DFT results

Task: estimate the PBEsol result for ordered CdSe0.5Te0.5 [R3m].
Answer: E_form -0.44 eV per atom